Simulation summary

α-cristobalite SiO2(101) slab with single (Q3) silanols at a coverage of 4.9 nm⁻², Al atom (in C4H10AlO4; bonded to O and C, and to 2 O of the surface) of the adsorbed product of the step O-AlMe(OiPr)* + O3 → O-Al(OiPr)(CH2-OOOH)* (earlier: AlMe2(OiPr) monomer binds at O-H and loses Me as CH4), coverage 0.61 per nm²
functional: r2SCAN ΔSCF on r2SCAN+rVV10 geometries
remark: its lab check passed, but had no case like this; its calibration, in a metal, may not carry over; the product may have lower forms
Al 2p3/2 XPS peak position on a binding-energy scale zeroed at the adsorbate-free surface's vacuum level and calibrated with one measured line: 79.71 eV

clean α-Al2O3(0001) slab, surface Al atom (bonded to 5 O; 0.7 Å below the adsorbate-free surface's top heavy atom) beside reacted AlMe3 (split into CH3Al (on O) and 2 × CH3 (on Al)), coverage 0.73 per nm²
functional: PBEsol ΔSCF on r2SCAN+rVV10 geometries
remark: its lab check passed, but had no case like this; its calibration, in a metal, may not carry over; other products may be lower
Al 2p3/2 XPS peak position on a binding-energy scale zeroed at the adsorbate-free surface's vacuum level and calibrated with one measured line: 78.50 eV

clean RuAl(110) slab, surface Al atom (bonded to 6 Ru and 4 Al, and to O of the adsorbate; level with the adsorbate-free surface's top heavy atom) beside intact adsorbed acetylacetone (enol), coverage 1.00 per nm²
functional: RPBE ΔSCF on r2SCAN+rVV10 geometries
remark: its lab check passed, but had no case like this; its calibration, in a metal, may not carry over
Al 2p3/2 BE (vs. E_F, one-point calibration to experiment): 72.33 eV

Si-terminated bare CoSi2(111) surface (outermost trilayer Si-Co-Si), Al atom (in C3H10AlN; bonded to H and N, and to Co and Si of the surface) of reacted AlH3(NMe3) (split into C3H11AlN (on Co and Si) and H (on Co)), coverage 0.91 per nm²
functional: r2SCAN ΔSCF on r2SCAN+rVV10 geometries
remark: its lab check passed, but had no case like this; its calibration, in a metal, may not carry over; other products may be lower
Al 2p3/2 BE (vs. E_F, one-point calibration to experiment): 73.29 eV

adsorbate-free Al(111), surface Al atom (bonded to 9 Al, and to Ti of the adsorbate; level with the adsorbate-free surface's top heavy atom; one of 2 alike) beside intact adsorbed TiCl4, coverage 0.91 per nm²
functional: r2SCAN ΔSCF on r2SCAN+rVV10 geometries
remark: its lab check passed, but had no case like this
Al 2p3/2 BE (vs. E_F, one-point calibration to experiment): 72.46 eV
Al 2p3/2 core-level shift with respect to the substrate line: -0.19 eV
Al 2p3/2 XPS shift due to initial-state effects, measured from the substrate's own peak: -0.21 eV
final-state component of the Al 2p3/2 CLS (referenced to the substrate line): 0.02 eV

clean NiAl(110) slab, surface Al atom (bonded to 6 Ni and 2 Al, and to 2 F of the adsorbate; 0.5 Å above the adsorbate-free surface's top heavy atom) beside reacted WF6 (split into F5W (on Al and Ni) and F (on Al)), coverage 1.08 per nm²
functional: r2SCAN ΔSCF on r2SCAN+rVV10 geometries
remark: its lab check passed, but had no case like this; its calibration, in a metal, may not carry over; other products may be lower
Al 2p3/2 BE (vs. E_F, one-point calibration to experiment): 73.66 eV

InGaZnO4 (amorphous, bare surface), Al atom (bonded to 3 C, and to O of the surface) of intact adsorbed AlEt3, coverage 0.86 per nm²
functional: PBEsol ΔSCF on r2SCAN+rVV10 geometries
remark: its lab check passed, but had no case like this; one small patch, and a learned potential made the glass; its calibration, in a metal, may not carry over; at best metastable, as a reacted form is lower
Al 2p3/2 XPS peak position on a binding-energy scale zeroed at the adsorbate-free surface's vacuum level and calibrated with one measured line: 78.54 eV

clean (010) face of orthorhombic NiSi (Pnma, shortest axis b), Al atom (in AlCl2; bonded to 2 Cl, and to 2 Si of the surface) of reacted AlMeCl2 (split into AlCl2 (on Ni and Si) and CH3 (on Si)), coverage 0.89 per nm²
functional: PBEsol ΔSCF on r2SCAN+rVV10 geometries
remark: its lab check passed, but had no case like this; the thin slab distorts; the surface is metastable, as it has a lower form; its calibration, in a metal, may not carry over; other products may be lower
Al 2p3/2 BE (vs. E_F, one-point calibration to experiment): 73.05 eV

(0001) face of AlN with three quarters of its outermost aluminum atoms bound to NH2 and the remainder to NH3, surface Al atom (bonded to 3 N, and to Cl of the adsorbate; 1.9 Å below the adsorbate-free surface's top heavy atom) beside reacted Si2Cl6 (split into Cl5H2NSi2 (with NH2 from the slab, with no bond to the surface) and Cl (on Al)), coverage 1.00 per nm²
functional: HSE06 ΔSCF on r2SCAN+rVV10 geometries
remark: its lab check passed, but had no case like this; the slab has an unscreened polarization field; the slab's own field lowers the top's lines by roughly 0.55 eV against the substrate's; its calibration, in a metal, may not carry over; other products may be lower
Al 2p3/2 XPS peak position on a binding-energy scale zeroed at the adsorbate-free surface's vacuum level and calibrated with one measured line: 77.51 eV